{"compound": "In2GaCl3 (indium gallium chloride)", "space_group": "P-1, #2", "method": "r2SCAN+rVV10", "electron mass 14° off the [101] direction [m_0]": 0.40, "electron mass 9° off the [11−1] direction [m_0]": 0.42, "electron mass 18° off the [011] direction [m_0]": 0.49}
{"compound": "CoMnFeO4 (cobalt manganese iron oxide)", "space_group": "P4122, #91", "method": "r2SCAN+U", "magnetisation μ_0M [T]": 0.92}
{"compound": "Y2NiCuC (yttrium nickel copper carbide)", "space_group": "P4/mmm, #123", "method": "r²SCAN", "V/N [Å³/atom]": 17.6}
{"compound": "FeNiRhCu intermetallic", "space_group": "F-43m, #216", "method": "r²SCAN", "ratio of absorption cross-section to particle volume for a small sphere suspended in water at wavelengths of 400 to 700 nm [μm²/μm³]": 11, "ratio of absorption cross-section to particle volume for a small sphere suspended in water at wavelengths of 700 to 1350 nm [μm²/μm³]": 3.5}
{"compound": "C4H10N14O3", "space_group": "P-1", "method": "r2SCAN+rVV10 shifted to the HSE06 gap", "optical absorption edge at 1 μm⁻¹ (direct transitions only) [eV]": 3.56, "calculated absorption onset relative to the band gap [eV]": 0.09, "optical absorption edge at 10 μm⁻¹ (direct transitions only) [eV]": 4.55, "direct contribution to the absorption coefficient at 589 nm [per μm]": 0.00, "ideal PCE at 0.5 μm absorber thickness (direct transitions only) [%]": 0.9}
{"compound": "NaTlGa2Cl8 (sodium thallium gallium chloride)", "space_group": "R-3, #148", "method": "r2SCAN+rVV10", "Ga–Cl nearest-neighbor distance [Å]": 2.18, "Na–Cl nearest-neighbor distance [Å]": 2.79, "Tl–Cl nearest-neighbor distance [Å]": 3.49}
{"compound": "MnRu3Al4 intermetallic", "space_group": "I4/mmm, #139", "method": "r²SCAN", "K_0 [GPa]": 186}
{"compound": "LaPd3Bi3 intermetallic", "space_group": "P63/m, #176", "method": "r2SCAN+rVV10", "colour parameter L*": 75, "a* coordinate in CIELAB color space": 3, "CIELAB b*": 2, "C*_ab": 3}
{"compound": "Cr2MnPd9 intermetallic", "space_group": "P4/mmm, #123", "method": "r²SCAN", "shear elastic modulus [GPa]": 56.5, "E-modulus [GPa]": 152, "ν": 0.35, "density ρ [g/cc]": 10.5, "modulus of hydrostatic compression [GPa]": 168, "elastic anisotropy (universal index)": 1.4}
{"compound": "Ti3Mn2Rh intermetallic", "space_group": "P4/mmm, #123", "method": "r²SCAN", "total magnetic moment per atom [μB per atom]": 0.11}
{"compound": "Pd5GaP (palladium gallium phosphide)", "space_group": "P4/mmm, #123", "method": "r²SCAN", "shear elastic modulus [GPa]": 67.9, "E-modulus [GPa]": 181, "ν": 0.33, "density ρ [g/cc]": 10.2, "modulus of hydrostatic compression [GPa]": 181, "elastic anisotropy (universal index)": 0.54}
{"compound": "Y3Ni11Ge4", "space_group": "P63/mmc", "method": "r²SCAN", "unscreened plasma frequency [eV]": 1.93, "Fermi-surface rms average of v_F [×10⁵ m/s]": 1.54, "electrical resistivity times electron MFP [×10⁻¹⁶ Ω m²]": 22.7, "minimum plasma frequency [eV]": 1.81, "maximum plasma frequency [eV]": 2.14, "product of bulk resistivity and mean free path (ρ_0λ) along the optimal axis [×10⁻¹⁶ Ω m²]": 20.6}